First-principles data

At the r2SCAN on HSE06 geometries level, Ta on Zr's site next to interstitial H in monoclinic ZrO2 (P21/c) (charge +1, spin 1/2, about C1 symmetry, nucleus: Zr with 7 O at 2.05 to 2.28 Å, 3.43 Å from the atom with the most spin) (remark: this charge is never the stable one) shows a local spin population from Voronoi analysis of 0.008 electrons.